{"compound": "Nb3VRu4 intermetallic", "space_group": "P4/mmm", "system": "neutral niobium vacancy (Vac_{Nb}) (12-fold site), 32-atom supercell, referenced to the pure elements", "method": "TM", "remark": "doubtful: it includes the strain energy of another functional's geometry", "defect formation energy [eV]": 2.4}
{"compound": "ZrTaSeTe3", "space_group": "P3m1", "system": "neutral tellurium vacancy (VTe) (site 1 of 3), 24-atom supercell, referenced to the pure elements", "method": "rVV10", "defect formation energy [eV]": 1.6}
{"compound": "Sr2In intermetallic", "space_group": "P31m", "system": "neutral indium self-interstitial (In_{i}), Sr-rich limit, 27-atom supercell", "method": "hybrid DFT (HSE06)", "remark": "doubtful: it includes the strain energy of another functional's geometry", "defect formation energy [eV]": 0.1}
{"compound": "palladium silver fluoride (PdAg2F5)", "space_group": "P-1", "system": "neutral fluorine vacancy (VF) (site 3 of 3), 32-atom supercell, referenced to the pure elements", "method": "DFT (r2SCAN)", "remark": "doubtful", "defect formation energy [eV]": 2.9}
{"compound": "silver copper fluoride (AgCuF6)", "space_group": "P312", "system": "neutral oxygen interstitial (O_{i}), 24-atom supercell, referenced to the pure elements", "method": "hybrid DFT (HSE06)", "remark": "doubtful: it includes the strain energy of another functional's geometry", "defect formation energy [eV]": 2.6}
{"compound": "yttrium scandium gallium nitride (Y6ScGaN8)", "space_group": "P2/m", "system": "neutral lithium interstitial (Li_{i}), 32-atom supercell, referenced to the pure elements", "method": "hybrid DFT (HSE06)", "remark": "doubtful: it includes the strain energy of another functional's geometry", "defect formation energy [eV]": 0.6}
{"compound": "cesium strontium lead selenide (Cs2SrPb2Se4)", "space_group": "C2/m", "system": "neutral selenium antisite on the lead site (SePb), 27-atom supercell, referenced to the pure elements", "method": "DFT (PBEsol)", "defect formation energy [eV]": 1.2}
{"compound": "WPt5 intermetallic", "space_group": "R32", "system": "neutral platinum vacancy (VPt) (next to 9 Pt and 3 W), W-rich limit, 24-atom supercell", "method": "hybrid DFT (HSE06)", "remark": "doubtful: it includes the strain energy of another functional's geometry", "defect formation energy [eV]": 1.4}
{"compound": "magnesium molybdenum oxide (Mg3MoO6)", "space_group": "R3", "system": "neutral molybdenum vacancy (VMo), 70-atom supercell, referenced to the pure elements", "method": "OFR2", "remark": "doubtful: it includes the strain energy of another functional's geometry", "defect formation energy [eV]": 15.3}
{"compound": "lanthanum germanide (La4Ge3)", "space_group": "I-43d", "system": "neutral hydrogen interstitial (H_{i}), La-rich limit, 28-atom supercell", "method": "hybrid DFT (HSE06)", "remark": "doubtful: it includes the strain energy of another functional's geometry", "defect formation energy [eV]": -0.1}
{"compound": "GaAl5P4As2", "space_group": "P3m1", "system": "neutral phosphorus vacancy (VP) (site 4 of 4), 36-atom supercell, referenced to the pure elements", "method": "r²SCAN+D4", "remark": "doubtful: it includes the strain energy of another functional's geometry", "defect formation energy [eV]": 4.8}
{"compound": "Ga5AlAs5Sb", "space_group": "Pm", "system": "neutral Al-on-Ga antisite (site 1 of 5), 24-atom cell, from the pure elements", "method": "hybrid DFT (HSE06)", "remark": "doubtful: it includes the strain energy of another functional's geometry", "defect formation energy [eV]": -0.2}
{"compound": "ZrAg3S4", "space_group": "P-43m", "system": "neutral Ag vacancy, 32-atom cell, from the pure elements", "method": "DFT (PBEsol)", "defect formation energy [eV]": 1.4}
{"compound": "In6P3AsSb2", "space_group": "Pm", "system": "neutral In vacancy (site 4 of 6), 24-atom cell, from the pure elements", "method": "GAM", "remark": "doubtful: it includes the strain energy of another functional's geometry", "defect formation energy [eV]": 2.2}
{"compound": "Y3Cu9Al2 intermetallic", "space_group": "C2/m", "system": "neutral yttrium vacancy (VY) (18-fold site), 28-atom supercell, referenced to the pure elements", "method": "rMS-RPBEl", "remark": "doubtful: it includes the strain energy of another functional's geometry", "defect formation energy [eV]": 3.6}
{"compound": "Ag3Cu intermetallic", "space_group": "P4/nmm", "system": "neutral copper self-interstitial (Cu_{i}), Cu-rich limit, 32-atom supercell", "method": "r²SCAN+SOC", "remark": "doubtful: it includes the strain energy of another functional's geometry", "defect formation energy [eV]": 2.3}